| Formula | Symmetry | Case | Functional | Remark | Result |
|---|---|---|---|---|---|
| ZrRu2Ge | P4/mmm | - | GAM | without LO-TO splitting | highest zone-center phonon frequency 264 cm-1 |
| Zr4InN2S | P-6m2 | using the Zr4InC2S cell parameters | PBEsol | - | theoretical band gap 0.00 eV |
| SnPbZn2SeTe3 | Pm | - | r2SCAN+rVV10 | - | mean electron effective mass 0.24 m_e |
| Ag2Ga2TeSe3 | C2 | - | PET-OMAD-S+D3(BJ) (machine-learned potential) | - | formation energy -0.28 eV/atom |
| Ga3NSb2 | Cm | - | PBEsol | - | density 6.012 g/cm³; mean distance to the nearest neighbour 2.201 Å; mean distance from Sb to its 4 nearest neighbours 2.632 Å |
| Sr4Au4As3P | Imm2 | - | r2SCAN | - | volume 26.0 Å³/atom |
| BaCuGa | P4/nmm | - | vdW-DF-C09 | - | volume 25.0 Å³/atom |
| PtSeTe | P-3m1 | uniaxially strained by -2.25% along [1-100] | r2SCAN+D3(BJ) | - | lattice constant a 3.844 Å; lattice constant c 10.37 Å; density 9.909 g/cm³; mean distance to the nearest neighbour 2.594 Å; shortest distance from Te to its first shell of neighbours 2.652 Å; longest distance from Te to its first shell of neighbours 2.665 Å |
| NaGaH4 (sodium gallium hydride) | F-43m | - | GAM | - | theoretical band gap 4.41 eV |
| TaNbMoP3 | R3 | - | PBEsol | - | bulk modulus 216 GPa |
| Si4C3Ge | I-42m | P = 2.5 GPa | PET-OMAD-S (machine-learned potential) | - | volume 12.3 Å³/atom |
| Ti4ZnInN2 | P-6m2 | - | MACE-MPA-0 (machine-learned potential) | - | volume 14.0 Å³/atom |
| Cs3CuF6 | P-1 | P = 6 GPa | SevenNet-l3i5 (machine-learned potential) | doubtful | lowest optical phonon at the zone centre (negative if imaginary) 65.53 cm⁻¹ |
| Ba3As2 (barium arsenide) | P-3m1 | - | MACE-MPA-0 (machine-learned potential) | doubtful: it relaxed to a cell whose proportions differ from the given one's by over 8% | highest zone-centre vibration of the computed cell 125.2 cm⁻¹ |
| monoclinic WO3 | P21/c | -3% uniaxial strain along [100], other dimensions held | r2SCAN | - | lowest optical phonon at the zone centre (negative if imaginary) 38.01 cm⁻¹ |
| Ca4BiTe2Br | I4/mmm | - | PBEsol | - | theoretical band gap 0.94 eV |
| WTiZr2S8 | C2/m | - | r2SCAN+D3(BJ)-ATM | - | volume 20.8 Å³/atom |
| SnSi6C | P3m1 | at 5 GPa | LDA | - | density of states within about 0.2 eV of the Fermi level 0.191 states/eV per atom |
| Sb2SSeTe | P2_1/m | (010) plane strained biaxially by +3%, remaining dimensions unchanged | r2SCAN+D3(BJ) | without LO-TO splitting | highest zone-center phonon frequency 278 cm-1 |
| Ca4As2BrI | R-3m | using the Sr4As2BrI cell parameters | LAK | - | theoretical smallest direct gap 2.254 eV |
| CuVO3 | Cmcm | - | HSE06 | doubtful | theoretical smallest direct gap 1.324 eV |
| MgCd3Zn3S7 | R3m | - | PET-OMat-S (machine-learned potential) | without LO-TO splitting | highest zone-center phonon frequency 371 cm-1 |
| B2NP | P-4m2 | - | r2SCAN+D3(BJ) | - | formation energy -0.45 eV/atom |
| Hf2TaNbC4 | I4/mmm | - | TPSS | - | theoretical band gap 0.00 eV |